{"compound": "Sc3CoCu2", "space_group": "Cmmm", "method": "r2SCAN", "density of states within about 0.4 eV of the Fermi level [states/eV per atom]": 0.649, "spin polarisation near the Fermi level [%]": -1.98, "largest spin moment on one atom [μB]": 1.220}
{"compound": "Sc5Ir3", "space_group": "P63/mcm", "system": "neutral Sc-on-Ir antisite, 32-atom cell", "method": "r2SCAN", "largest shift of a host atom [Å]": 0.266}
{"compound": "Ti3RuZn2", "space_group": "P4/mmm", "system": "(110) surface, 10.9 Å film", "method": "PBEsol", "density of states within about 0.2 eV of the Fermi level [states/eV per atom]": 0.866}
{"compound": "IrPt", "space_group": "P4/nmm", "system": "(100) surface, 9.6 Å film", "method": "r2SCAN", "calculated band gap [eV]": 0.00}
{"compound": "RhPt3Pd3", "space_group": "R-3", "system": "(0001) facet, 9.0 Å thick layer", "method": "r2SCAN+SOC", "density of states within about 0.2 eV of the Fermi level [states/eV per atom]": 1.790}
{"compound": "EuTl3", "space_group": "Pm-3m", "method": "LDA", "net moment [μB per atom]": 1.75}
{"compound": "ordered Zr0.5Ti0.5SiSe", "space_group": "P4mm", "system": "neutral selenium on the silicon site (SeSi), 24-atom simulation cell, with respect to the elemental phases", "method": "r2SCAN", "defect formation energy [eV]": 0.63}
{"compound": "Cs2Li2ThSe4", "space_group": "C2/m", "system": "neutral selenium vacancy (VSe) (4-fold site), supercell of 27 atoms", "method": "r2SCAN", "mean outward shift of the defect site's first shell of neighbours [Å]": -0.018, "largest shift of a host atom [Å]": 0.112}
{"compound": "Pd2AuSnSb", "space_group": "P3m1", "method": "BEEF-vdW", "density of states within about 0.4 eV of the Fermi level [states/eV per atom]": 0.397}
{"compound": "AgIn5", "space_group": "Cmmm", "system": "(010) surface, 19.6 Å film", "method": "HSE06", "remark": "doubtful: it includes the strain energy of another functional's geometry", "surface energy [J/m²]": 0.34}
{"compound": "Au4Cu2Li3", "space_group": "C2/m", "method": "r2SCAN", "density of states within about 0.4 eV of the Fermi level [states/eV per atom]": 0.243, "shear modulus (Hill average) [GPa]": 31.13, "Young's modulus (Hill average) [GPa]": 83.99, "Poisson's ratio (Hill average)": 0.349, "longitudinal speed of sound in a polycrystal [km/s]": 3.383, "transverse speed of sound in a polycrystal [km/s]": 1.630}
{"compound": "Pt5Zn", "space_group": "P4/mmm", "system": "(101) surface, 10.7 Å film", "method": "HSE06", "calculated band gap [eV]": 0.00}
{"compound": "HfGe3O8", "space_group": "C2/m", "system": "indium-for-germanium substitution (InGe) (site 2 of 2), substitution level 1/9", "method": "r2SCAN", "lattice constant a [Å]": 9.146, "lattice constant b [Å]": 5.999, "lattice constant c [Å]": 4.572, "mean distance from the doped site to its 6 nearest neighbours [Å]": 2.117, "change in volume per atom [%]": 3.534}
{"compound": "Heusler TiCu2Al", "system": "magnesium-for-aluminum substitution (MgAl), substitution level 1/8", "method": "r2SCAN", "density of states within about 0.4 eV of the Fermi level [states/eV per atom]": 0.396}
{"compound": "ordered AgGe0.5Si0.5S2", "space_group": "Pmn2_1", "system": "(010) facet, 12.8 Å thick layer", "method": "r2SCAN", "mean distance to the nearest neighbour [Å]": 2.255, "distance between the film's outermost nuclei [Å]": 10.69, "shortest distance between two atoms [Å]": 2.096}
{"compound": "SnGe", "space_group": "Cm", "system": "neutral H interstitial, 36-atom cell", "method": "r2SCAN", "largest shift of a host atom [Å]": 0.655}
{"compound": "SrRh2Sn2", "space_group": "I4/mmm", "method": "OFR2", "calculated band gap [eV]": 0.00}
{"compound": "beta-Sr2SiO4", "space_group": "P21/c", "system": "Be substituting for Si, 1 in 4", "method": "r2SCAN+D3(BJ)-ATM", "substitution energy [eV]": 6.07}
{"compound": "tungsten diarsenide", "space_group": "Cmc2_1", "method": "PBEsol", "volume [Å³ per atom]": 16.8}
{"compound": "YRuGa3", "space_group": "Pm-3m", "system": "lead-for-gallium substitution (PbGa) (14-fold site), substitution level 1/18", "method": "HSE06", "substitution energy [eV]": 0.02}
{"compound": "zinc telluride", "space_group": "R-3m", "system": "ultrathin sheet, thickness of 3 layers", "method": "mTASK", "hole mass (harmonic mean over directions) [m_e]": 0.290}
{"compound": "Mn3WO6", "space_group": "R-3", "system": "neutral Mn interstitial, 40-atom cell, from the pure elements", "method": "HSE06", "remark": "not the ground state", "defect formation energy [eV]": 2.13}
{"compound": "ordered GaP0.125As0.75Sb0.125", "space_group": "Pm", "method": "HSE06", "calculated widest gap near the Fermi level [eV]": 0.942, "calculated gap between filled and empty levels [eV]": 0.942}
{"compound": "Ba3BiO", "space_group": "Pm-3m", "system": "indium-for-bismuth substitution (InBi), substitution level 1/8", "method": "r2SCAN", "lattice constant a [Å]": 5.457, "mean distance from the doped site to its 12 nearest neighbours [Å]": 3.822, "change in volume per atom [%]": 0.542}